r2SCAN+rVV10 gives a 5-atom cluster of zinc on an α-cristobalite SiO$_{2}$(101) slab terminated with 4.9 single silanols nm⁻² (lowest-energy structure found, unreacted with the surface) (remark: this method missed its lab check; a larger cell may hold a lower, longer shape) a binding energy per atom relative to isolated adatoms (positive = bound) of 0.33 eV, an energy required to detach a single atom from the cluster onto the bare surface as an isolated adatom of 0.27 eV, a formation energy per atom with respect to bulk metal of 1.20 eV, an E$_{bind}$ per atom, free-atom reference (positive = stable) of 0.48 eV and an E_3 + E_2 − E$_{N}$ (adsorbed clusters, N the total number of atoms) of 1.00 eV. HSE06 predicts that defect complex of Al_Ga and F near the interface of amorphous HfO$_{2}$ on amorphous InGaZnO$_{4}$ (a-InGaZnO$_{4}$ side of interface 1, d = 1.0 Å) (remark: one site in one model; not checked against measurements) has a binding energy versus interstitial F 5.0 Å into amorphous InGaZnO$_{4}$, positive if bound, n-type limit with E$_{F}$ at the a-InGaZnO$_{4}$ CBM of -0.37 eV. HSE06 predicts that the O-site F dopant in amorphous InGaZnO (In/Ga/Zn = 2/1/1) (original O-site coordination: 1 Zn + 3 In at 1.94, 2.12, 2.14 and 2.19 Å, respectively) (remark: a learned potential made the glass; not checked against measurements; one site in one model) has a Fermi level, counted upwards from the conduction band minimum, at which the ion takes two electrons and parts into a neutral O vacancy and a distant ion (charge +1) of 0.65 eV. r²SCAN gives C replacing O (C$_\text{O}$) in hexagonal lanthana in P$\bar{3}$m1 (spin state with total moment 1 μB for defect charge +5 and 0 μB for defect charge +4, metastable form of the defect at charge +4) (remark: one charge is never the lowest (negative U); an unsure charge correction; such values missed their lab check) an emission bandwidth at 0 K for electron capture by a center of charge +5 of 0.49 eV.